DFT results

crystal  system  functional  shortest bond length Cu-Cu [Å]  longest bond length Cu-Cu [Å]  bond length Cu-Cl (to the adsorbate) [Å]  bond length Cu-Zr (to the adsorbate) [Å]
Cu(111) (clean surface)  surface Cu atom (bonded to 9 Cu, and to Cl and Zr of the adsorbate; 0.1 Å above the adsorbate-free surface's top heavy atom; one of 4 alike) beside intact adsorbed ZrCl4, areal coverage of 1.14 per square nanometer  r²SCAN+rVV10  2.52  2.61  2.49  3.26